Computed values

Calculations on the band of the rock of NH2 bonded to Si (one mode per cell) at the reacting site after the step NH3(g) → NH2* + H* (at two bonded surface atoms (bare Si and bare Si)) on Si(110) covered with hydrogen except at the reacting site (1.3 nm² per periodic cell) with rev-vdW-DF2 (remark: the product may have lower forms) yield a harmonic vibrational frequency of 819 cm-1.